First-principles data

Within transition-state theory with Eckart tunneling on PBE0-D3(BJ)//ωB97X-D3(BJ), the reaction of WBr5 with PH3 to form W(PH2)Br4 and HBr in the gas phase (remark: the same calculation in ωB97M-V missed its lab check on rates; strong spin-orbit coupling is left out) is found to have a log10 of the high-pressure-limit rate constant (cm³ molecule⁻¹ s⁻¹) at 100 °C of -21.3, a log10 of the high-pressure-limit rate constant (cm³ molecule⁻¹ s⁻¹) at 200 °C of -19.8, a log10 of the high-pressure-limit rate constant (cm³ molecule⁻¹ s⁻¹) at 300 °C of -18.7 and a log10 of the high-pressure-limit rate constant (cm³ molecule⁻¹ s⁻¹) at 400 °C of -18.0.
the gas-phase ligand exchange TaHCl4 + SiH4 → TaH2Cl3 + SiH3Cl was studied in transition-state theory with Eckart tunneling on CCSD(T)//ωB97X-D3(BJ) (remark: not checked against measurements; its basis overbinds saddles with such heavy atoms, so the barrier is probably too low), where its log10 of the high-pressure-limit rate constant (cm³ molecule⁻¹ s⁻¹) at 100 °C equals -26.2, its log10 of the high-pressure-limit rate constant (cm³ molecule⁻¹ s⁻¹) at 200 °C equals -23.5, its log10 of the high-pressure-limit rate constant (cm³ molecule⁻¹ s⁻¹) at 300 °C equals -21.7 and its log10 of the high-pressure-limit rate constant (cm³ molecule⁻¹ s⁻¹) at 400 °C equals -20.5.
the reaction of Ga(CH3)F2 with HF to form GaF3 and CH4 in the gas phase was studied in transition-state theory with Eckart tunneling on r²SCAN-D4//ωB97X-D3(BJ) (remark: the same calculation in ωB97M-V missed its lab check on rates), where its log10 of the high-pressure-limit rate constant (cm³ molecule⁻¹ s⁻¹) at 100 °C equals -17.3, its log10 of the high-pressure-limit rate constant (cm³ molecule⁻¹ s⁻¹) at 200 °C equals -16.4, its log10 of the high-pressure-limit rate constant (cm³ molecule⁻¹ s⁻¹) at 300 °C equals -15.8 and its log10 of the high-pressure-limit rate constant (cm³ molecule⁻¹ s⁻¹) at 400 °C equals -15.4.
Within transition-state theory with Eckart tunneling on PW6B95-D3(BJ)//ωB97X-D3(BJ), the formation of RhH(CH2CHCH2)F(CO) from Rh(CH2CHCH2)(CO) and HF by gas-phase oxidative addition (remark: the same calculation in ωB97M-V missed its lab check on rates; may be far slower at low pressure) is found to have a log10 of the high-pressure-limit rate constant (cm³ molecule⁻¹ s⁻¹) at 100 °C of -19.3, a log10 of the high-pressure-limit rate constant (cm³ molecule⁻¹ s⁻¹) at 200 °C of -18.0, a log10 of the high-pressure-limit rate constant (cm³ molecule⁻¹ s⁻¹) at 300 °C of -17.1 and a log10 of the high-pressure-limit rate constant (cm³ molecule⁻¹ s⁻¹) at 400 °C of -16.5.
the reaction of Ta(CH3O)5 with HI to form Ta(CH3O)4I and CH3OH in the gas phase was studied in transition-state theory with Eckart tunneling on PW6B95-D3(BJ)//ωB97X-D3(BJ) (remark: the same calculation in ωB97M-V missed its lab check on rates; a lower saddle may exist; overstated, as the saddle lies below the reactants), where its log10 of the high-pressure-limit rate constant (cm³ molecule⁻¹ s⁻¹) at 100 °C equals -11.9, its log10 of the high-pressure-limit rate constant (cm³ molecule⁻¹ s⁻¹) at 200 °C equals -12.4, its log10 of the high-pressure-limit rate constant (cm³ molecule⁻¹ s⁻¹) at 300 °C equals -12.7 and its log10 of the high-pressure-limit rate constant (cm³ molecule⁻¹ s⁻¹) at 400 °C equals -12.9.
Within transition-state theory with Eckart tunneling on PBE0-D3(BJ)//ωB97X-D3(BJ), the reaction of IrCl(CO)3 with HI to form IrI(CO)3 and HCl in the gas phase (remark: the same calculation in ωB97M-V missed its lab check on rates) is found to have a log10 of the high-pressure-limit rate constant (cm³ molecule⁻¹ s⁻¹) at 100 °C of -14.6, a log10 of the high-pressure-limit rate constant (cm³ molecule⁻¹ s⁻¹) at 200 °C of -14.3, a log10 of the high-pressure-limit rate constant (cm³ molecule⁻¹ s⁻¹) at 300 °C of -14.2 and a log10 of the high-pressure-limit rate constant (cm³ molecule⁻¹ s⁻¹) at 400 °C of -14.0.
Within transition-state theory with Eckart tunneling on ωB97M-V//ωB97X-D3(BJ), the gas-phase protolysis GeHI3 + HI → GeI4 + H2 (remark: this method missed its lab check on rates) is found to have a log10 of the high-pressure-limit rate constant (cm³ molecule⁻¹ s⁻¹) at 100 °C of -38.9, a log10 of the high-pressure-limit rate constant (cm³ molecule⁻¹ s⁻¹) at 200 °C of -33.6, a log10 of the high-pressure-limit rate constant (cm³ molecule⁻¹ s⁻¹) at 300 °C of -30.0 and a log10 of the high-pressure-limit rate constant (cm³ molecule⁻¹ s⁻¹) at 400 °C of -27.5.
the gas-phase reaction Ru(C2H5)Cp(CO)2 + Si(OH)(NH2)3 → Ru(OSi(NH2)3)Cp(CO)2 + C2H6 (second reactant: a molecular model of a silanol on nitride; surface modeled: silicon nitride) was studied in transition-state theory with Eckart tunneling on ωB97M-V//ωB97X-D3(BJ) (remark: not checked against measurements; another of the model's groups binds in the highest saddle, which may lie too low), where its log10 of the high-pressure-limit rate constant (cm³ molecule⁻¹ s⁻¹) at 100 °C equals -38.4, its log10 of the high-pressure-limit rate constant (cm³ molecule⁻¹ s⁻¹) at 200 °C equals -34.1, its log10 of the high-pressure-limit rate constant (cm³ molecule⁻¹ s⁻¹) at 300 °C equals -31.2 and its log10 of the high-pressure-limit rate constant (cm³ molecule⁻¹ s⁻¹) at 400 °C equals -29.1.
Within transition-state theory with Eckart tunneling on ωB97M-V//ωB97X-D3(BJ), the gas-phase ligand exchange MoH2(EtCp)2 + Zn(C2H5)2 → MoH(C2H5)(EtCp)2 + ZnH(C2H5) (remark: not checked against measurements) is found to have a log10 of the high-pressure-limit rate constant (cm³ molecule⁻¹ s⁻¹) at 100 °C of -43.0, a log10 of the high-pressure-limit rate constant (cm³ molecule⁻¹ s⁻¹) at 200 °C of -37.4, a log10 of the high-pressure-limit rate constant (cm³ molecule⁻¹ s⁻¹) at 300 °C of -33.7 and a log10 of the high-pressure-limit rate constant (cm³ molecule⁻¹ s⁻¹) at 400 °C of -31.1.
the reaction of TaH2F3 with H2 to form TaH3F2 and HF in the gas phase was studied in transition-state theory with Eckart tunneling on ωB97M-V//ωB97X-D3(BJ) (remark: this method missed its lab check on rates), where its log10 of the high-pressure-limit rate constant (cm³ molecule⁻¹ s⁻¹) at 100 °C equals -31.7, its log10 of the high-pressure-limit rate constant (cm³ molecule⁻¹ s⁻¹) at 200 °C equals -27.5, its log10 of the high-pressure-limit rate constant (cm³ molecule⁻¹ s⁻¹) at 300 °C equals -24.8 and its log10 of the high-pressure-limit rate constant (cm³ molecule⁻¹ s⁻¹) at 400 °C equals -22.9.
the reaction of Al(C2H5)2(NH2) with NH3 to form Al(C2H5)(NH2)2 and C2H6 in the gas phase was studied in transition-state theory with Eckart tunneling on PBE0-D3(BJ)//ωB97X-D3(BJ) (remark: the same calculation in ωB97M-V missed its lab check on rates), where its log10 of the high-pressure-limit rate constant (cm³ molecule⁻¹ s⁻¹) at 100 °C equals -15.7, its log10 of the high-pressure-limit rate constant (cm³ molecule⁻¹ s⁻¹) at 200 °C equals -15.2, its log10 of the high-pressure-limit rate constant (cm³ molecule⁻¹ s⁻¹) at 300 °C equals -14.7 and its log10 of the high-pressure-limit rate constant (cm³ molecule⁻¹ s⁻¹) at 400 °C equals -14.4.
the gas-phase reaction Hf(MeCp)2(CH3)2 + HOSiH2OSiH2OH → Hf(OSiH2OSiH2OH)(MeCp)2(CH3) + CH4 (path: direct proton transfer from the second OH; second reactant: a molecular model of a pair of neighbouring silanols; surface modeled: silica) was studied in transition-state theory with Eckart tunneling on ωB97M-V//ωB97X-D3(BJ) (remark: not checked against measurements), where its log10 of the high-pressure-limit rate constant (cm³ molecule⁻¹ s⁻¹) at 100 °C equals -19.8, its log10 of the high-pressure-limit rate constant (cm³ molecule⁻¹ s⁻¹) at 200 °C equals -19.4, its log10 of the high-pressure-limit rate constant (cm³ molecule⁻¹ s⁻¹) at 300 °C equals -19.2 and its log10 of the high-pressure-limit rate constant (cm³ molecule⁻¹ s⁻¹) at 400 °C equals -19.0.
the reaction of MoCl3F2 with HF to form MoCl2F3 and HCl in the gas phase was studied in transition-state theory with Eckart tunneling on r²SCAN-D4//ωB97X-D3(BJ) (remark: the same calculation in ωB97M-V missed its lab check on rates; overstated, as the saddle lies below the reactants), where its log10 of the high-pressure-limit rate constant (cm³ molecule⁻¹ s⁻¹) at 100 °C equals -10.9, its log10 of the high-pressure-limit rate constant (cm³ molecule⁻¹ s⁻¹) at 200 °C equals -11.4, its log10 of the high-pressure-limit rate constant (cm³ molecule⁻¹ s⁻¹) at 300 °C equals -11.7 and its log10 of the high-pressure-limit rate constant (cm³ molecule⁻¹ s⁻¹) at 400 °C equals -11.8.
Within transition-state theory with Eckart tunneling on PBE0-D3(BJ)//ωB97X-D3(BJ), the ligand-exchange pathway from ReF6 + SiH(CH3)3 to ReHF5 + SiF(CH3)3 in the gas phase (remark: not checked against measurements; part of the path wasn't followed, so the barrier may be higher; strong spin-orbit coupling is left out) is found to have a log10 of the high-pressure-limit rate constant (cm³ molecule⁻¹ s⁻¹) at 100 °C of -19.9, a log10 of the high-pressure-limit rate constant (cm³ molecule⁻¹ s⁻¹) at 200 °C of -18.8, a log10 of the high-pressure-limit rate constant (cm³ molecule⁻¹ s⁻¹) at 300 °C of -18.1 and a log10 of the high-pressure-limit rate constant (cm³ molecule⁻¹ s⁻¹) at 400 °C of -17.6.
the gas-phase reaction (MeCp)Rh(1,3-chd) + HCOOH → Rh(HCOO)(1,3-chd) + MeCpH (MeCpH: 1-methylcyclopentadiene, chd: 1,3-cyclohexadiene) was studied in transition-state theory with Eckart tunneling on PW6B95-D3(BJ)//ωB97X-D3(BJ) (remark: the same calculation in ωB97M-V missed its lab check on rates), where its log10 of the high-pressure-limit rate constant (cm³ molecule⁻¹ s⁻¹) at 100 °C equals -30.9, its log10 of the high-pressure-limit rate constant (cm³ molecule⁻¹ s⁻¹) at 200 °C equals -27.6, its log10 of the high-pressure-limit rate constant (cm³ molecule⁻¹ s⁻¹) at 300 °C equals -25.4 and its log10 of the high-pressure-limit rate constant (cm³ molecule⁻¹ s⁻¹) at 400 °C equals -23.8.
the gas-phase reaction Hf(N(CH3)2)4 + SiH3NHSiH3 → Hf(N(SiH3)2)(N(CH3)2)3 + HN(CH3)2 (second reactant: a molecular model of an imide bridge; surface modeled: silicon nitride) was studied in transition-state theory with Eckart tunneling on r²SCAN-D4//ωB97X-D3(BJ) (remark: not checked against measurements; overstated, as the saddle lies below the reactants), where its log10 of the high-pressure-limit rate constant (cm³ molecule⁻¹ s⁻¹) at 100 °C equals -15.0.
the gas-phase protolysis Al(CH3CH(CH3)O)(CH3)2 + CH3SH → Al(CH3CH(CH3)O)(CH3S)(CH3) + CH4 was studied in transition-state theory with Eckart tunneling on PW6B95-D3(BJ)//ωB97X-D3(BJ) (remark: the same calculation in ωB97M-V missed its lab check on rates), where its log10 of the high-pressure-limit rate constant (cm³ molecule⁻¹ s⁻¹) at 100 °C equals -18.5, its log10 of the high-pressure-limit rate constant (cm³ molecule⁻¹ s⁻¹) at 200 °C equals -17.9, its log10 of the high-pressure-limit rate constant (cm³ molecule⁻¹ s⁻¹) at 300 °C equals -17.5 and its log10 of the high-pressure-limit rate constant (cm³ molecule⁻¹ s⁻¹) at 400 °C equals -17.1.
the ligand-exchange pathway from MoBr4 + Al(CH3)3 to Mo(CH3)Br3 + Al(CH3)2Br in the gas phase was studied in transition-state theory with Eckart tunneling on r²SCAN-D4//ωB97X-D3(BJ) (ωB97X-V for some structures) (remark: not checked against measurements; in ωB97M-V at 300 °C it's limited by collisions, so only an upper bound; one step's saddle wasn't found in DFT; overstated, as the saddle lies below the reactants), where its log10 of the high-pressure-limit rate constant (cm³ molecule⁻¹ s⁻¹) at 100 °C equals -9.6, its log10 of the high-pressure-limit rate constant (cm³ molecule⁻¹ s⁻¹) at 200 °C equals -9.6, its log10 of the high-pressure-limit rate constant (cm³ molecule⁻¹ s⁻¹) at 300 °C equals -9.9 and its log10 of the high-pressure-limit rate constant (cm³ molecule⁻¹ s⁻¹) at 400 °C equals -10.4.
Within transition-state theory with Eckart tunneling on r²SCAN-D4//ωB97X-D3(BJ), the gas-phase reaction Hf(CH3)2Cp2 + SiH3OSiOSiH3 → Hf(Si(CH3)(OSiH3)2)(CH3)Cp2 (second reactant: a molecular model of a twofold Si, which is a silylene; surface modeled: silica) (remark: not checked against measurements; overstated, as the saddle lies below the reactants) is found to have a log10 of the high-pressure-limit rate constant (cm³ molecule⁻¹ s⁻¹) at 100 °C of -14.7, a log10 of the high-pressure-limit rate constant (cm³ molecule⁻¹ s⁻¹) at 200 °C of -15.1, a log10 of the high-pressure-limit rate constant (cm³ molecule⁻¹ s⁻¹) at 300 °C of -15.3 and a log10 of the high-pressure-limit rate constant (cm³ molecule⁻¹ s⁻¹) at 400 °C of -15.4.
the gas-phase protolysis WO(OH)F3 + H2O → WO(OH)2F2 + HF was studied in transition-state theory with Eckart tunneling on PW6B95-D3(BJ)//ωB97X-D3(BJ) (remark: the same calculation in ωB97M-V missed its lab check on rates), where its log10 of the high-pressure-limit rate constant (cm³ molecule⁻¹ s⁻¹) at 100 °C equals -16.0, its log10 of the high-pressure-limit rate constant (cm³ molecule⁻¹ s⁻¹) at 200 °C equals -15.7, its log10 of the high-pressure-limit rate constant (cm³ molecule⁻¹ s⁻¹) at 300 °C equals -15.5 and its log10 of the high-pressure-limit rate constant (cm³ molecule⁻¹ s⁻¹) at 400 °C equals -15.3.
Within transition-state theory with Eckart tunneling on PW6B95-D3(BJ)//ωB97X-D3(BJ), the abstraction reaction SiH2Cl2 + Br → SiHCl2 + HBr in the gas phase is found to have a log10 of the high-pressure-limit rate constant (cm³ molecule⁻¹ s⁻¹) at 100 °C of -11.9, a log10 of the high-pressure-limit rate constant (cm³ molecule⁻¹ s⁻¹) at 200 °C of -11.5, a log10 of the high-pressure-limit rate constant (cm³ molecule⁻¹ s⁻¹) at 300 °C of -11.3 and a log10 of the high-pressure-limit rate constant (cm³ molecule⁻¹ s⁻¹) at 400 °C of -11.1.
Within transition-state theory with Eckart tunneling on ωB97M-V//ωB97X-D3(BJ), the gas-phase oxidative addition Ru(Me-amd)2(CO) + CH3OH → RuH(Me-amd)2(CH3O)(CO) (Me-amd: N,N'-dimethylacetamidinate) (remark: this method missed its lab check on rates; part of the path wasn't followed, so the barrier may be higher; may be far slower at low pressure) is found to have a log10 of the high-pressure-limit rate constant (cm³ molecule⁻¹ s⁻¹) at 100 °C of -26.3, a log10 of the high-pressure-limit rate constant (cm³ molecule⁻¹ s⁻¹) at 200 °C of -23.9, a log10 of the high-pressure-limit rate constant (cm³ molecule⁻¹ s⁻¹) at 300 °C of -22.3 and a log10 of the high-pressure-limit rate constant (cm³ molecule⁻¹ s⁻¹) at 400 °C of -21.2.
the reaction of PtHCl(CO)2 with H2 to form PtH2(CO)2 and HCl in the gas phase was studied in transition-state theory with Eckart tunneling on PBE0-D3(BJ)//ωB97X-D3(BJ) (remark: the same calculation in ωB97M-V missed its lab check on rates), where its log10 of the high-pressure-limit rate constant (cm³ molecule⁻¹ s⁻¹) at 100 °C equals -28.2, its log10 of the high-pressure-limit rate constant (cm³ molecule⁻¹ s⁻¹) at 200 °C equals -24.8, its log10 of the high-pressure-limit rate constant (cm³ molecule⁻¹ s⁻¹) at 300 °C equals -22.6 and its log10 of the high-pressure-limit rate constant (cm³ molecule⁻¹ s⁻¹) at 400 °C equals -21.0.
Within transition-state theory with Eckart tunneling on PW6B95-D3(BJ)//ωB97X-D3(BJ), the reaction of SiH2I2 with CH3C(O)OH to form SiHI2OC(CH3)(O) and H2 in the gas phase (remark: the same calculation in ωB97M-V missed its lab check on rates) is found to have a log10 of the high-pressure-limit rate constant (cm³ molecule⁻¹ s⁻¹) at 100 °C of -25.2, a log10 of the high-pressure-limit rate constant (cm³ molecule⁻¹ s⁻¹) at 200 °C of -23.2, a log10 of the high-pressure-limit rate constant (cm³ molecule⁻¹ s⁻¹) at 300 °C of -21.9 and a log10 of the high-pressure-limit rate constant (cm³ molecule⁻¹ s⁻¹) at 400 °C of -20.9.
the gas-phase abstraction W(CH3)6 + O → W(CH2)(CH3)5 + OH was studied in transition-state theory with Eckart tunneling on PW6B95-D3(BJ)//ωB97X-D3(BJ) (ωB97X-V for some structures) (remark: not checked against measurements), where its log10 of the high-pressure-limit rate constant (cm³ molecule⁻¹ s⁻¹) at 100 °C equals -10.5, its log10 of the high-pressure-limit rate constant (cm³ molecule⁻¹ s⁻¹) at 200 °C equals -10.7, its log10 of the high-pressure-limit rate constant (cm³ molecule⁻¹ s⁻¹) at 300 °C equals -10.9 and its log10 of the high-pressure-limit rate constant (cm³ molecule⁻¹ s⁻¹) at 400 °C equals -10.9.
Within transition-state theory with Eckart tunneling on r²SCAN-D4//ωB97X-D3(BJ), the gas-phase abstraction W((CH3)3CN)2(N(CH3)2)2 + OH → W(CH3C(CH2)(CH3)N)((CH3)3CN)(N(CH3)2)2 + H2O (remark: not checked against measurements; overstated, as the saddle lies below the reactants) is found to have a log10 of the high-pressure-limit rate constant (cm³ molecule⁻¹ s⁻¹) at 100 °C of -9.3, a log10 of the high-pressure-limit rate constant (cm³ molecule⁻¹ s⁻¹) at 200 °C of -9.7, a log10 of the high-pressure-limit rate constant (cm³ molecule⁻¹ s⁻¹) at 300 °C of -10.2 and a log10 of the high-pressure-limit rate constant (cm³ molecule⁻¹ s⁻¹) at 400 °C of -10.6.
the gas-phase protolysis Ta(CH3O)5 + N2H4 → Ta(NH2NH)(CH3O)4 + CH3OH was studied in transition-state theory with Eckart tunneling on PBE0-D3(BJ)//ωB97X-D3(BJ) (remark: the same calculation in ωB97M-V missed its lab check on rates), where its log10 of the high-pressure-limit rate constant (cm³ molecule⁻¹ s⁻¹) at 100 °C equals -16.5, its log10 of the high-pressure-limit rate constant (cm³ molecule⁻¹ s⁻¹) at 200 °C equals -16.2, its log10 of the high-pressure-limit rate constant (cm³ molecule⁻¹ s⁻¹) at 300 °C equals -15.9 and its log10 of the high-pressure-limit rate constant (cm³ molecule⁻¹ s⁻¹) at 400 °C equals -15.7.
Within transition-state theory with Eckart tunneling on PBE0-D3(BJ)//ωB97X-D3(BJ), the gas-phase protolysis Pt(MeCp)(CH3)3 + (CH3)2NNH2 → Pt(CH3N(CH3)NH)(MeCp)(CH3)2 + CH4 (remark: the same calculation in ωB97M-V missed its lab check on rates) is found to have a log10 of the high-pressure-limit rate constant (cm³ molecule⁻¹ s⁻¹) at 100 °C of -41.2, a log10 of the high-pressure-limit rate constant (cm³ molecule⁻¹ s⁻¹) at 200 °C of -36.2, a log10 of the high-pressure-limit rate constant (cm³ molecule⁻¹ s⁻¹) at 300 °C of -32.7 and a log10 of the high-pressure-limit rate constant (cm³ molecule⁻¹ s⁻¹) at 400 °C of -30.2.
the reaction of WHCl5 with H2 to form WH2Cl4 and HCl in the gas phase was studied in transition-state theory with Eckart tunneling on ωB97M-V//ωB97X-D3(BJ) (remark: this method missed its lab check on rates; a lower saddle may exist), where its log10 of the high-pressure-limit rate constant (cm³ molecule⁻¹ s⁻¹) at 100 °C equals -24.6, its log10 of the high-pressure-limit rate constant (cm³ molecule⁻¹ s⁻¹) at 200 °C equals -22.0, its log10 of the high-pressure-limit rate constant (cm³ molecule⁻¹ s⁻¹) at 300 °C equals -20.3 and its log10 of the high-pressure-limit rate constant (cm³ molecule⁻¹ s⁻¹) at 400 °C equals -19.0.
the reaction of Sn(CH3)4 with HCl to form Sn(CH3)3Cl and CH4 in the gas phase was studied in transition-state theory with Eckart tunneling on ωB97M-V//ωB97X-D3(BJ) (remark: this method missed its lab check on rates), where its log10 of the high-pressure-limit rate constant (cm³ molecule⁻¹ s⁻¹) at 100 °C equals -24.9, its log10 of the high-pressure-limit rate constant (cm³ molecule⁻¹ s⁻¹) at 200 °C equals -22.3, its log10 of the high-pressure-limit rate constant (cm³ molecule⁻¹ s⁻¹) at 300 °C equals -20.6 and its log10 of the high-pressure-limit rate constant (cm³ molecule⁻¹ s⁻¹) at 400 °C equals -19.3.
the isolated-molecule (gas-phase) reaction V(N(CH3)2)4 + HCOOH → V(N(CH3)2)3(HCOO) + HN(CH3)2 was studied in transition-state theory with Eckart tunneling on r²SCAN-D4//ωB97X-D3(BJ) (remark: the same calculation in ωB97M-V missed its lab check on rates; overstated, as the saddle lies below the reactants), where its log10 of the high-pressure-limit rate constant (cm³ molecule⁻¹ s⁻¹) at 100 °C equals -10.5, its log10 of the high-pressure-limit rate constant (cm³ molecule⁻¹ s⁻¹) at 200 °C equals -11.4, its log10 of the high-pressure-limit rate constant (cm³ molecule⁻¹ s⁻¹) at 300 °C equals -12.1 and its log10 of the high-pressure-limit rate constant (cm³ molecule⁻¹ s⁻¹) at 400 °C equals -12.5.
Within transition-state theory with Eckart tunneling on PW6B95-D3(BJ)//ωB97X-D3(BJ), the reaction of SnClF with HF to form SnF2 and HCl in the gas phase (remark: the same calculation in ωB97M-V missed its lab check on rates; overstated, as the saddle lies below the reactants) is found to have a log10 of the high-pressure-limit rate constant (cm³ molecule⁻¹ s⁻¹) at 100 °C of -12.9, a log10 of the high-pressure-limit rate constant (cm³ molecule⁻¹ s⁻¹) at 200 °C of -12.8, a log10 of the high-pressure-limit rate constant (cm³ molecule⁻¹ s⁻¹) at 300 °C of -12.8 and a log10 of the high-pressure-limit rate constant (cm³ molecule⁻¹ s⁻¹) at 400 °C of -12.8.